Computed values

Si (Fd-3m), cleavage through a sheet of Pb on Si sites in the (111) plane, 1.95 Pb per nm² or 1 per 4 primitive cells of the plane, neutral cell, cut between atomic planes 2.36 Å apart / r2SCAN meta-GGA (remark: on a k-mesh that may miss the band edges) / theoretical bandgap at a rigid opening displacement of 2.2 Å: 0.00 eV